Computed values

PBEsol run on hydroxylated (101) face of α-cristobalite SiO2 with 4.9 OH nm⁻² present as single silanols, band of the bend of OH bonded to Si (mixed with the motion of the slab's own bonds; Si-O stretch of OH bonded to Si; 4 modes per cell) at the reacting site before the step O-H* + HfCp(NMe2)3 → O-Hf(C5H5)(NMe2)2* + HNMe2, 1.6 nm² surface cell (remark: such values missed their lab check in r2SCAN+rVV10) finished: intensity-weighted average harmonic wavenumber = 977 cm⁻¹
rev-vdW-DF2 run on H–Si(100)(2×1) with one Si–H bond per dimer atom, band of the bend of SiH bonded to three Si (4 modes per cell) at the reacting site before the step Si-H* + SiMe3Cl → Si-SiMe3* + HCl, 1.2 nm² surface cell finished: intensity-weighted average harmonic wavenumber = 592 cm⁻¹
PBEsol run on β-phase Si3N4 (0001) surface with areal densities of 6.0 NH2/nm² and 6.0 NH/nm², band of the symmetric C-H stretch of CH3 bonded to Si (2 modes per cell) at the reacting site after the step N-H* + SiMe3(NMe2) → N-SiMe2(NMe2)* + CH4, 1.5 nm² surface cell (remark: such values missed their lab check in r2SCAN+rVV10; the product may have lower forms) finished: intensity-weighted average harmonic wavenumber = 2939 cm⁻¹
HSE06 at r2SCAN's lattice run on 4H-SiC in P63mc, interstitial Si, 4H polytype, charge -2, C1 symmetry, local vibrational mode: the 2nd highest of 4 found about its light atoms, mostly of atoms other than the defect's Si (remark: further local modes may be missing; may lie within the host's longitudinal optical band) finished: harmonic vibrational wavenumber = 975 cm⁻¹